| Compound | Symmetry | Theory | Result |
|---|---|---|---|
| rhombohedral KCrF6 | #148 | r²SCAN+U | magnetic polarization J 0.11 T |
| ScVGe | I4/mmm | r2SCAN | V–Ge nearest-neighbor distance 2.68 angstrom; Sc–Ge nearest-neighbor distance 2.78 angstrom |
| orthorhombic Co7Ge | #25 | r2SCAN | B0 206 GPa |
| Fe2RhPd2Pt | Pmc21 | r2SCAN | magnetic polarization J 1.20 T; electron spin polarisation at εF -50 % |
| LaY3Ga4 | P4/mmm | r2SCAN | magnitude of the Ga quadrupole coupling constant 1.78 MHz; position of the highest-frequency peak in the gallium NQR spectrum 0.951 MHz |
| tetragonal LiSrWF8 | #82 | r²SCAN+U | ΔEf -3.27 eV atom⁻¹ |
| 2H-NbTe2 | P63/mmc | r2SCAN | TCW 387 K |
| Mg4Rh3Ag | I4/mmm | r2SCAN | width of the hyperbolic region 0.00 eV; mean ε2 over 800–2500 nm (interband only, no Drude term) 30 |
| monoclinic Cu3V4S8 | #8 | r2SCAN | solar energy absorption of an opaque layer 66 %; VLT (10 nm film) 42 %; width of the hyperbolic region 0.00 eV; mean ε2 over 800–2500 nm (interband only, no Drude term) 10 |
| monoclinic Ag5PaS5 | #12 | r2SCAN | Ag–S nearest-neighbor distance 2.44 angstrom; Pa–S nearest-neighbor distance 2.60 angstrom |
| rhombohedral LaAu3F12 | #167 | r2SCAN | hole effective mass mh* in the (001) plane 18 m_e; effective mass of holes in the c direction 9.9 m_e |
| monoclinic Y6Bi3Sb2Te | #12 | r²SCAN+rVV10 | color coordinate L* 69; a* value 0.00; b* value 1; metric chroma C*ab 1 |
| monoclinic Cs2S2O3·H2O | #12 | r²SCAN shifted to the HSE06 gap | RI at 589 nm (almost normal to the bc plane) 1.68; refractive index along the b axis at 589 nm 1.70; index of refraction at 589 nm for light polarized 3° from the c-axis 1.77 |
| monoclinic Ba3U2NpO9 | #12 | HSE06 | largest absolute integrated magnetization in any Np atomic sphere 2.60 Bohr magnetons; largest absolute integrated magnetization in any U atomic sphere 1.63 Bohr magnetons |
| trigonal Mg2CdAs2 | #156 | r²SCAN shifted to the HSE06 gap | n∞ 3.38; ε∞ 11.4; n(589 nm) 4.09; double refraction at long wavelengths 0.170; birefringence value (Δn) at λ = 589 nm 0.401; E_onset (direct absorption, α = 1/μm) 1.13 eV |
| RhPtSn | P63/mmc | r2SCAN | real dielectric function ε1(633 nm) -1.1; Im(ε) at 633 nm 15 |
| rhombohedral CaCuAu4Ga2 | #166 | r2SCAN | mean atomic volume 18.5 A^3/atom |
| tetragonal Co2MoSi | #123 | HSE06 | calculated Eg 0.00 eV |
| tetragonal TiFeRh4Zn2 | #123 | r2SCAN | main component Vzz of the EFG tensor at Rh -2.12 ×10²¹ V/m²; asymmetry parameter η of the Rh EFG tensor 0.79 |
| cubic CaLaPt4 | #216 | r2SCAN | DOS at EF with SOC 0.82 per eV per atom; cohesive energy Ec including the spin-orbit interaction 5.50 eV atom⁻¹ |
| orthorhombic Nb2IrGa | #47 | r2SCAN | mean ε2 over 800–2500 nm (interband only, no Drude term) 32 |
| Y2IrSi3 | Fmmm | r2SCAN | Ir–Si nearest-neighbor distance 2.33 angstrom; Y–Ir nearest-neighbor distance 3.08 angstrom; Y–Si nearest-neighbor distance 3.10 angstrom |
| tetragonal Ca2Pt4SnSi3 | #115 | r2SCAN | platinum 5d occupation number per atom 9.1; occupied Pt 5d band center relative to the Fermi level -4.17 eV; tin 5s occupation number per atom 1.4; occupied Sn 5s band center relative to the Fermi level -8.34 eV; tin 5p occupation number per atom 2.9; occupied Sn 5p band center relative to the Fermi level -4.11 eV |
| Ba3LaSe4 | Cmmm | r²SCAN+rVV10 | ΔEf -2.33 eV atom⁻¹ |